Computed values

B3PW91 run on rhombohedral Cd2Hg2SeTe3 in #160 finished: calculated band gap = 0.6 eV
TM run on orthorhombic NaVTe3 in #20 finished: calculated band gap = 0.0 eV
r²SCAN run on rhombohedral KN3 in #166, +4.5% shear strain between [1-100] and [11-20] finished: calculated band gap = 4.6 eV
RS-DDH run on trigonal HgZn7Se8 in #156, on the lattice of HgZn7S8 finished: calculated band gap = 1.8 eV
HSE run on orthorhombic Ba2SrNa in #65 finished: calculated band gap = 0.0 eV
HSE run on rhombohedral NbW2B6 in #166 finished: calculated band gap = 0.0 eV
HSEsol run on monoclinic Sc2InN3 in #10 finished: calculated band gap = 1.8 eV
DD-r2SCANH run on tetragonal RbNaOsO4 in #82 finished: calculated band gap = 5.0 eV
HSE06+D3(BJ) run on rhombohedral Se in #148 finished: calculated band gap = 2.0 eV; vs experiment: band gap 1.9 eV (rhombohedral (Se6 rings))
DFT-LDA run on orthorhombic PbLaAgSeTe2 in #63 finished: calculated band gap = 0.9 eV
HSE run on tetragonal Zr2AlIn in #139 finished: calculated band gap = 0.0 eV
HSE run on orthorhombic Mg2Pd2Al in #71, +1.5% uniaxial strain along [001], other dimensions held finished: calculated band gap = 0.0 eV
r2SCAN+rVV10 run on cubic Ti6RhNi in #200 finished: calculated band gap = 0.0 eV
MS1 run on sodalite-type Mg4P6N12S finished: calculated band gap = 5.7 eV
RS-DDH run on rhombohedral Be3MgSeTe3 in #160, -1.6% uniaxial strain along [0001] finished: calculated band gap = 2.5 eV
HSE run on Nowotny–Juza LiCdP finished: calculated band gap = 1.4 eV; vs experiment: band gap 1.3 eV (half-Heusler)